Computed values

MgMn4O8 [R-3m] / r²SCAN+U / mean Bader charge (Mg) 1.77 e / mean Bader charge (Mn) 1.86 e / mean Bader charge (O) -1.15 e
Sr2MgPt3Ga4 [P-4m2] / r²SCAN / plasma frequency 4.59 eV / rms Fermi velocity 5.53 ×10⁵ m/s / resistivity times mean free path 13.3 ×10⁻¹⁶ Ω m² / lowest plasma frequency 3.17 eV / highest plasma frequency 5.16 eV / resistivity times mean free path along best axis 10.5 ×10⁻¹⁶ Ω m²
TiIr2 [C2/m] / r²SCAN / permittivity at 633 nm (ε1) 15 / permittivity at 633 nm (ε2) 33
TlAc2InO6 [P2_1/c] / r²SCAN / energy above hull 3 meV/atom / cohesive energy 5.36 eV/atom / density 9.40 g/cm³ / formation energy with spin-orbit coupling -2.490 eV/atom
Pd3CuAu [C2/c] / r²SCAN / energy of formation -0.08 eV/atom
Zr2GaAl5 [Pbam] / r²SCAN / reflectance (450 nm) 49 % / reflectance (550 nm) 44 % / reflectance (633 nm) 46 % / reflectance (650 nm) 48 %
FeRuBr6 [Cm] / r²SCAN+U+rVV10 / electrons per atom (filled shells, Fe 3d) 6.1 / band centre from the valence band top (filled shells, Fe 3d) -5.66 eV / electrons per atom (filled shells, Ru 4d) 6.7 / band centre from the valence band top (filled shells, Ru 4d) -2.90 eV / electrons per atom (filled shells, Br 4p) 5.3 / band centre from the valence band top (filled shells, Br 4p) -2.73 eV
BaSrSn6 [R-3m], 119Sn nuclear gamma resonance (NGR) spectrum / r²SCAN / mean isomer shift against CaSnO3 or SnO2 2.53 mm/s
K2BaAcF8 [I-4m2] / r²SCAN / nearest neighbours (Ac–F) 2.50 Å / nearest neighbours (Ba–F) 2.65 Å / nearest neighbours (K–F) 2.72 Å
ScPtGaAl [Amm2] / r²SCAN / shear modulus 61.7 GPa / Young's modulus 159 GPa / Poisson ratio 0.29 / density 8.20 g/cm³ / hydrostatic bulk modulus 125 GPa / universal anisotropy index 0.72
Cu2Au8Al [C2/m] / r²SCAN / field gradient Vzz (Cu) -0.55 ×10²¹ V/m² / field gradient's asymmetry (Cu) 0.16 / quadrupole coupling size (Cu) 2.91 MHz / highest NQR line (Cu) 1.46 MHz / field gradient Vzz (Al) -1.30 ×10²¹ V/m² / field gradient's asymmetry (Al) 0.82
HgIn4SnS8 [R3m] / r²SCAN / states at the Fermi level 0.24 per eV per atom
Fr2SiCl6 [Fm-3m] / r²SCAN+rVV10 / energy above hull 0.0 meV/atom / density 4.21 g/cm³ / formation energy with spin-orbit coupling -1.852 eV/atom
KAgCdS2 [P2/c] / r²SCAN+rVV10 shifted to the HSE06 gap / refractive index at long wavelengths 2.20 / electronic permittivity 4.85 / refractive index at 589 nm 2.31 / birefringence at long wavelengths 0.048 / birefringence at 589 nm 0.075 / Abbe number 14
RbScSiO4 [P2_1/m] / HSE06 / theoretical band gap 6.16 eV
La5As2O10Br [C2/m] / r²SCAN + spin-orbit coupling / valence spin splitting 0.00 meV / valence spin splitting coefficient α 0.00 eV Å / conduction spin splitting 0.00 meV / conduction spin splitting coefficient α 0.00 eV Å
CoRhAs [Pnma] / r²SCAN / interband ε2 (3 eV) 15 / interband ε2 (5 eV) 9.0
MoF3 [R-3c] / HSE06 / theoretical least direct gap 4.11 eV
Sc2FeIrGa4 [Amm2] / r²SCAN / electrons per atom (filled shells, Ga 4s) 1.1 / band centre from the Fermi level (filled shells, Ga 4s) -6.99 eV / electrons per atom (filled shells, Ga 4p) 2.4 / band centre from the Fermi level (filled shells, Ga 4p) -3.31 eV
LiCrV(P2O7)2 [P1] / r²SCAN+U shifted to the HSE06 gap / theoretical onset above band gap 0.18 eV / onset of direct absorption at 10 per μm 3.80 eV / direct absorption at 589 nm 0.00 per μm / efficiency of an ideal solar cell 0.5 μm thick by direct absorption 8.1 %
Ag2CdGeTe3Se [Cm] / r²SCAN+rVV10 / band centre from the valence band top (filled shells, Se 4p) -3.25 eV
Mg3HfPd4 [I4/mmm] / r²SCAN / mean Bader basin volume (Mg) 5.6 Å³ / mean Bader basin volume (Hf) 13.6 Å³ / mean Bader basin volume (Pd) 25.3 Å³
Sn5Te6 [R-3m] / r²SCAN+rVV10 / bulk modulus 36 GPa
RbBaPaSe4 [I4mm] / r²SCAN+rVV10 / theoretical least direct gap 1.30 eV / theoretical band gap with spin-orbit coupling 1.05 eV